Q: What does HSE06 give for cobalt on the chromium site in Na2ScCrSe4 (P2/m, no. 10) (1 in 4) (remark: doubtful: the result may owe much to the strain of another method's geometry)?
A: The calculated widest gap near the Fermi level is 0.741 eV and the calculated gap between filled and empty levels is 0.741 eV.

Task: estimate the B3PW91 result for arsenic on the selenium site in Ba2RuO2Se2 (C2/m, no. 12) (25% As) (remark: doubtful: the cells may differ in a second way, such as a distortion that only some of them made, so their differences needn't come from the stated change).
Answer: calculated widest gap near the Fermi level 1.215 eV and calculated gap between filled and empty levels 1.215 eV